| formula | system | functional | remark | result |
|---|---|---|---|---|
| aluminum substituting for zinc together with added hydrogen near the amorphous Al2O3/amorphous InGaZn4O7 interface | 0.1 Å into the amorphous InGaZn4O7 from interface 1 | DFT-r2SCAN | one site in one model; the passivant doesn't stay bonded at the defect; its depth differs with its charge; not checked against measurements | binding energy Eb referenced to an isolated H atom, positive for a bound state, for the Fermi level at the valence band maximum of amorphous InGaZn4O7 4.18 eV; binding energy Eb referenced to an isolated H atom, positive for a bound state, for the Fermi level at the middle of the amorphous InGaZn4O7 band gap 3.52 eV; H binding energy with EF at the conduction band edge of a-InGaZn4O7 (free-atom reference, positive = bound) 2.86 eV |
| O vacancy with added H near the amorphous SiO2/amorphous InGaZnO4 interface | 3.3 Å into the amorphous InGaZnO4 from interface 1 | DFT-HSE06 | one site in one model; includes a wider rearrangement of the stack; not checked against measurements | energy released on binding a free H atom, with the defect in charge state +1 both before and after 2.74 eV |
| C_Si–H complex near the Si(001)/SiO2 interface | 3.8 Å into the Si from interface 1 | DFT-HSE06 | one site in one model; not checked against measurements | energy released on binding a free H atom, with the defect in charge state 0 both before and after 1.92 eV; binding energy referenced to a single H atom in vacuum (p-type limit with EF at the Si VBM, positive for exothermic binding) 1.92 eV; Eb vs. free H atom (EF at Si midgap, positive if bound) 1.92 eV; hydrogen binding energy referenced to the free atom for a Fermi level at the silicon conduction band edge (positive when bound) 2.03 eV |
| O vacancy with added H near the amorphous Al2O3/amorphous InGaZnO4 interface | 5.1 Å into the amorphous Al2O3 from interface 2 | HISS | one site in one model; not checked against measurements | energy released on binding a free H atom, with the defect in charge state +1 both before and after 3.66 eV |
| an O dangling bond (backed by two Hf) with added H near the interface of amorphous HfO2 on monolayer WSe2 | 1.4 Å into the amorphous HfO2 from interface 2 | r2SCAN+rVV10 | one site in one model; a lower structure may be missing; not checked against measurements | binding energy (positive if bound) relative to a free H atom (Fermi level at the VBM of monolayer WSe2) 3.95 eV; binding energy (positive if bound) relative to a free H atom (Fermi level at mid-gap of monolayer WSe2) 3.24 eV; binding energy (positive if bound) relative to a free H atom (Fermi level at the CBM of monolayer WSe2) 2.54 eV |
| O vacancy with added H near the amorphous HfO2/amorphous In2O3 interface | 0.0 Å into the amorphous HfO2 from interface 1 | HISS | one site in one model; a lower structure may be missing; the passivant doesn't stay bonded at the defect; includes a wider rearrangement of the stack; its depth differs with its charge; not checked against measurements | binding energy Eb referenced to an isolated H atom, positive for a bound state, for the Fermi level at the valence band maximum of amorphous In2O3 6.52 eV; binding energy Eb referenced to an isolated H atom, positive for a bound state, for the Fermi level at the middle of the amorphous In2O3 band gap 5.04 eV; H binding energy with EF at the conduction band edge of a-In2O3 (free-atom reference, positive = bound) 3.55 eV |
| Zn vacancy with extra H near the interface of a-HfO2 deposited on a-InGaZn4O7 | 2.2 Å into the amorphous InGaZn4O7 from interface 1 | HISS | one site in one model; includes a wider rearrangement of the stack; the passivant doesn't stay bonded at the defect; its depth differs with its charge; not checked against measurements | H binding energy with EF at the conduction band edge of a-InGaZn4O7 (free-atom reference, positive = bound) 2.95 eV |
| oxygen vacancy after H addition in the near-interface region of Al2O3 (amorphous) on In2O3(001) (bixbyite) | 0.0 Å into the bixbyite In2O3 from interface 1 | DFT-HSE06 | one site in one model; not checked against measurements | energy released on binding a free H atom, with the defect in charge state +1 both before and after 3.53 eV; energy released on binding a free H atom with the Fermi level at the bottom of the conduction band of bixbyite In2O3 2.88 eV |
| C dangling bond (backed by three C, a C on a Si site of the top layer) with added H near the interface of SiO2 on the polar faces of 4H-SiC (model 4) | 1.1 Å into the 4H-SiC from interface 1, the Si face, (0001), of 4H-SiC against SiO2 | DFT-HSE06 | one site in one model; a lower structure may be missing; this method missed its lab check | energy released on binding a free H atom, with the defect in charge state 0 both before and after 4.08 eV; energy released on capture of an isolated hydrogen atom from vacuum (EF − EV = 0 in 4H-SiC) 2.60 eV; energy cost of removing the bound H as a free atom with EF at mid-gap of 4H-SiC 4.08 eV; energy gain on capture of a neutral H atom from vacuum (Fermi level at the 4H-SiC conduction-band minimum, positive if exothermic) 4.08 eV |
| Ga vacancy with extra H near the interface of a-HfO2 deposited on a-InGa3Zn2O8 | 3.0 Å into the amorphous InGa3Zn2O8 from interface 1 | DFT-HSE06 | one site in one model; includes a wider rearrangement of the stack; not checked against measurements | energy released on binding a free H atom, with the defect in charge state 0 both before and after 3.70 eV; energy released on binding a free H atom, with the defect in charge state -1 both before and after 3.52 eV; H binding energy with EF at the conduction band edge of a-InGa3Zn2O8 (free-atom reference, positive = bound) 3.63 eV |
| aluminum substituting for indium together with added hydrogen near the amorphous HfO2/amorphous In3GaZn2O8 interface | 3.3 Å into the amorphous In3GaZn2O8 from interface 1 | DFT-HSE06 | one site in one model; includes a wider rearrangement of the stack; its depth differs with its charge; not checked against measurements | binding energy Eb referenced to an isolated H atom, positive for a bound state, for the Fermi level at the valence band maximum of amorphous In3GaZn2O8 4.57 eV |
| O vacancy with added H near the amorphous Al2O3/amorphous InGa3Zn2O8 interface | 4.9 Å into the amorphous InGa3Zn2O8 from interface 1 | DFT-HSE06 | one site in one model; a lower structure may be missing; the passivant doesn't stay bonded at the defect; not checked against measurements | energy released on binding a free H atom, with the defect in charge state +2 both before and after 2.42 eV |